DFT results

r2SCAN-D4//ωB97X-D3(BJ) run on gaseous SiO2, name: silicon dioxide finished: adiabatic ionization energy = 12.34 eV
PBE0-D3(BJ)//ωB97X-D3(BJ) run on gaseous CHF=CF, name: 1,2-difluorovinyl radical (remark: a ground state's spin is unsure) finished: adiabatic ionization energy = 9.82 eV